DFT results

Q: What does r2SCAN+rVV10 give for Y2Bi2Ni2ThO4 (I4/mmm, tetragonal)?
A: The atomic volume is 17.6 Å3/atom.

Q: What does DFT (r2SCAN) give for VCoRu3Al3 (R-3m, rhombohedral)?
A: The atomic volume is 12.8 Å3/atom.

Task: estimate the DFT (r2SCAN) result for AcVO4 (P6222, hexagonal) (non-spin-polarized).
Answer: atomic volume 19.2 Å3/atom

Task: estimate the DFT (r2SCAN) result for ThZr2N4 (Cmcm, orthorhombic).
Answer: atomic volume 13.6 Å3/atom